Ag2ZnSiS4 (space group Pc) by r2SCAN+rVV10 -> E_f -0.60 eV per atom
cubic Na2S by r2SCAN+rVV10 -> G 20 GPa, elastic modulus 49 GPa
BiIrS (space group P213) by r²SCAN -> volume 19.7 A^3/atom
LiCa2Ga3 (space group Cm) by r²SCAN -> crystal density 3.77 g/cm³, formation energy with respect to competing phases 19 meV per atom, energy of cohesion 2.86 eV per atom, Fermi-level density of states 0.48 per eV per atom
Li-Al compound LiAl (space group Pm-3m) by r2SCAN, from the Fermi surface -> directionally averaged Drude plasma energy 7.66 eV
Zr-Mn-Bi compound Zr6MnBi2 (space group P-62m) by r2SCAN+rVV10, for the best-conducting or the mean polarisation (remark: above a zero of ε1 at 0.66 eV that is too damped to count) -> first plasmon energy E_p (best-conducting or mean polarisation) 16.53 eV
thallium tin telluride TlSn3Te4 (space group Cmmm) by r2SCAN+rVV10 -> volume 31.9 A^3/atom
D022 HfAl3 by r2SCAN with the coupling to phonons -> linear specific heat coefficient at the r2SCAN level 3.31 mJ/(mol K²)
LiGe2N3 (space group Cmc21) by r²SCAN -> a-axis lattice thermal conductivity at 300 K (r2SCAN, phonon BTE) 42.02 W/m·K, r2SCAN lattice thermal conductivity κ_L in the b direction at 300 K from the phonon Boltzmann equation 53.59 W/m·K, κ_ph ∥ c (300 K, BTE, r2SCAN) 61.88 W/m·K, MFP below which phonons contribute 50% of κ_lat at 300 K (r²SCAN, BTE) 209.2 nm, direction-averaged phonon thermal conductivity of the isotopically pure crystal at 300 K from the Boltzmann transport equation with r2SCAN 58.53 W/m·K, proportion of heat-carrying phonon scattering due to four-phonon interactions in an r2SCAN BTE calculation at 300 K 2.5 %
ferroelectric orthorhombic HfO2, (111) surface by r2SCAN+rVV10 (remark: may be polar) -> surface energy σ 1.91 J/m²
Cs2Te2 (space group Pbam) by HSEsol -> ε_s 8.1
ordered AgGaSe1.5S0.5 (space group C2) by AMSET without the carriers' screening of phonons (r2SCAN's bands fitted to HSE06's, with spin-orbit coupling) -> μ_e (AMSET, 600 K) 148 cm²/(V s), Seebeck coefficient calculated with AMSET at 600 K and an electron concentration of 10¹⁹ cm⁻³ -162 uV/K, AMSET electron mobility along the second-best axis at 600 K 145 cm²/(V s), polar optical phonon scattering rate of electrons in the pure crystal at 600 K 69.2 per ps, relative contribution of polar optical phonons to electron scattering in the pure crystal at 600 K 93 %, electrical conductivity at an electron concentration of 10¹⁹ cm⁻³ and 600 K (AMSET) 180 S/cm
C49 HfSi2 by PBEsol -> K_0 140 GPa
Y6FeSi2S14 (space group P3) by harmonic phonons (r2SCAN, with PBEsol+U's Born charges) -> min. optical phonon freq. at Γ (DFT-r2SCAN, neg. if imag.) 61 cm-1, max. phonon frequency at q = 0 (r2SCAN, without NAC) 564 cm-1, DFT (r2SCAN) frequency of the lowest-lying period-doubling lattice mode (imaginary taken as negative) 42 cm-1, r2SCAN most negative phonon frequency (0 if no imaginary modes) 0 cm-1, highest phonon frequency calculated with r2SCAN 576 cm-1, mean phonon wavenumber at the r²SCAN level 227 cm-1
scandium germanide ScGe (space group Cmcm) by phonons alone in r2SCAN, at 300 K -> electron mean free path λ at 300 K (r2SCAN, with any SOC correction) 8.3 nm, phonon contribution to the electrical resistivity at 300 K at the r2SCAN level, with any spin-orbit coupling (SOC) correction included 21.77 μΩ-cm
antiperovskite Ho3InN by r²SCAN -> spectral width of the transparent region above the lowest plasmon frequency 0.38 eV, width of the photon-energy range with indefinite permittivity 0.00 eV, C* 6, color coordinate L* 79, redness (a*) -2, colour coordinate b* 6
sodium zinc antimonide NaZn4Sb3 (space group P63/mmc), (20-23) surface by r2SCAN+rVV10 (remark: perhaps lowered by a distortion) -> surface energy σ 0.49 J/m²
YRh2Zn3 (space group P6/mmm) by r2SCAN, from the optical spectrum -> plasma frequency of the Drude term 4.86 eV
Ti-Nb compound Ti8Nb (space group P6/mmm) by r2SCAN+rVV10 -> volume 17.2 A^3/atom
FeNbO4 (space group C2/m) by r²SCAN -> crystal density 4.62 g/cm³, formation energy with respect to competing phases -4 meV per atom, energy of cohesion 6.14 eV per atom
Sc-Hf-Sn compound ScHfSn (space group P63/mmc) by r²SCAN -> E_f -0.45 eV per atom
Mg2HgF6 (space group P42/mnm) by r²SCAN -> ε_s 6.9
wolframite NiWO4 by r2SCAN+U, with HSE06's ε∞ -> ω_max(Γ) with LO–TO splitting 902 cm-1, birefringence Δn at zero frequency 1.03
MgGeAs2 (space group I-42d) by Boltzmann equation in r2SCAN+rVV10 -> wave-like tunneling fraction of the lattice thermal conductivity at 300 K from the Boltzmann transport equation with r2SCAN 1.03 %, max/min LTC anisotropy at 300 K (DFT-r2SCAN + BTE) 1.12, lattice thermal conductivity along the least conductive direction at 300 K (BTE, r2SCAN) 14.29 W/m·K, average phonon linewidth-to-frequency ratio at 300 K from the Boltzmann transport equation with r2SCAN 0.64 %, mean phonon thermal conductivity κ_ph at 300 K calculated using r2SCAN with van der Waals corrections 14.8 W/m·K
LaMg4Pd (space group Pmma) by phonons alone in r2SCAN, at 300 K -> electron mean free path λ at 300 K (r2SCAN, with any SOC correction) 4.0 nm, phonon contribution to the electrical resistivity at 300 K 51.31 μΩ-cm
iron silicide Fe13Si3 (space group Pm-3m) by r2SCAN+DMFT at 600 K with a fixed double counting -> resistivity change with the assumed scattering rate scaled by 0.1 3 %, thermoelectric power factor S²σ of the paramagnetic phase at 600 K from DMFT 1.6 μW/(cm K²), electron thermal conductivity at 600 K from dynamical mean-field theory 9.5 W/m·K
K3Nb8O10F4 (space group P4mm) by r²SCAN -> Drude plasma frequency for E ∥ a 2.53 eV, Drude plasma frequency for E ∥ b 2.53 eV, c-axis plasma frequency 0.03 eV
KAsTeO6 (space group P312) by HSE06 -> electronic contribution to the dielectric constant 2.81, frequency of the softest optical mode at the Brillouin-zone center 103 cm-1, ω_max(Γ) with LO–TO splitting 766 cm-1
sodium zirconium nitride NaZr3N4 (space group R-3m) by r²SCAN -> calculated E_gap 0.00 eV
AgCu2PSe4 (space group I-42m), (001) surface by r²SCAN -> VBM depth below vacuum 5.04 eV
Fe-In-Sn compound Fe3InSn2 (space group P6/mmm) by r²SCAN -> G 59 GPa, elastic modulus 148 GPa
manganese cobalt germanide MnCo3Ge2 (space group P-3m1) by r2SCAN+DMFT at 600 K with a fixed double counting, paramagnetic, from the conductivity under 0.5 eV -> DMFT plasma frequency from the optical conductivity below 0.5 eV 3.63 eV